formula; case; functional; remark; activation barrier relative to the adsorbed reactant [eV]; transition-state energy relative to the separately adsorbed products [eV]; saddle-point energy with respect to the gaseous reactant [eV]; coverage-induced shift of the transition-state energy from its clean-surface value, both relative to the gas phase [eV]
CH3CH2I(ads) → CH3CHI(ads) + H(ads) on Ir(111) at a Cl precoverage of 7.8 nm⁻²; 1.03 nm² cell; r2SCAN+rVV10//rev-vdW-DF2; "the same calculation in rev-vdW-DF2 missed its lab check on clean surfaces' barriers; the barrier may be too high, as the path starts above the reactants' lowest state; the layer rearranges into a higher form than its reference, and a lower one may exist; the search may have missed a lower arrangement of the layer"; 1.56; 0.82; 0.97; 1.61